According to MACE-MPA-0 (machine-learned potential), Cd5S2SeTe2 (R3m) has a V/N of 31.2 Å³/atom.